Simulation summary

Formula; Symmetry; Case; Method; E_f [eV per atom]
LiYSe2; R-3m, no. 166; -; r2SCAN+rVV10; -1.96
Ca3Pt2AuAs3; P-6m2, no. 187; -; r2SCAN+rVV10; -1.06
ThAsBr; Pnma, no. 62; -; r2SCAN; -1.60
Sr3SnTe4; Cm, no. 8; -; r2SCAN+rVV10; -1.58
CsYTe2; R-3m, no. 166; -; r2SCAN+rVV10; -1.66
Ti2SiC; P63/mmc; -; PBEsol; -0.88
HgScF3; Pm-3m, no. 221; -; rev-vdW-DF2; -3.00
ordered Hf0.5Zr0.5OSe; P4mm, no. 99; -; r2SCAN; -2.63
LaLuBi2O6; R3, no. 146; -; r2SCAN+D4; -2.52
Sc2Zr3Sb3; P63/mcm; -; PBEsol; -0.79
Sb2AsS2; C2/m; -; optB86b-vdW; -0.21
CaHfN2; P4/nmm, no. 129; non-spin-polarized; r2SCAN; -1.62
Ba2TiTaS6; P-3m1, no. 164; -; r2SCAN+rVV10; -1.91
CaHf2N3; P63/mmc, no. 194; -; PBEsol; -1.67
Ti4AlSi7; I-4m2; -; r2SCAN; -0.56
LiInSnSe4; I-4; -; r2SCAN+rVV10; -0.75